Calculated properties

- α-cristobalite SiO2(101) at a hydroxyl coverage of 4.9 nm⁻² (one OH per silanol Si), reaction O-SiMeCl2* + NH3 → O-SiMeCl(NH2)* + HCl (co-reactant's ligand exchange; following O-H* + SiMeCl3 → O-SiMeCl2* + HCl; the grafted Si is bonded to one O of the surface), 1.63 nm² supercell: transition-state theory on HSE06-D3(BJ)//r2SCAN+rVV10 with a CCSD(T) cluster correction (remark: r2SCAN+rVV10 missed its lab check on barriers; the products lie above the transition state) log10 of the rate constant of crossing the barrier in s⁻¹ (from the adsorbed state, 300 °C) 3.4, log10 of the rate constant of crossing the barrier in s⁻¹ (from the adsorbed state, 400 °C) 4.5
- Ge(100)-(2×1), with one H on each dimer atom, reaction Ge-H* + Zr(NMe2)4 → Ge-Zr(NMe2)3* + HNMe2 (ligand exchange on a hydrogen-ended surface), 1.28 nm² cell: transition-state theory on rev-vdW-DF2//r2SCAN+rVV10 (remark: not checked against measurements) log10 of the rate constant of crossing the barrier in s⁻¹ (from the adsorbed state, 100 °C) 10.6, log10 of the rate constant of crossing the barrier in s⁻¹ (from the adsorbed state, 200 °C) 11.1, log10 of the rate constant of crossing the barrier in s⁻¹ (from the adsorbed state, 300 °C) 11.4, log10 of the rate constant of crossing the barrier in s⁻¹ (from the adsorbed state, 400 °C) 11.5
- (0001) surface of β-Si3N4 terminated by NH2 (6.0 nm⁻²) and NH (6.0 nm⁻²), etch step (*N)Si(OH)3 + H2O(g) + H2O(g) → *NH + H2O(g) + Si(OH)4(g) (H2O breaking the last Si-N back bond, with a second H2O as the proton's relay; once the site has reacted with 2 H2O), 1.50 nm² surface cell: transition-state theory on rev-vdW-DF2//r2SCAN+rVV10 (remark: r2SCAN+rVV10 missed its lab check on barriers) log10 of the rate constant of crossing the barrier in s⁻¹ (from the adsorbed state, 25 °C) -17.2, log10 of the rate constant of crossing the barrier in s⁻¹ (from the adsorbed state, 250 °C) -4.4, log10 of the rate constant of crossing the barrier in s⁻¹ (from the adsorbed state, 600 °C) 2.5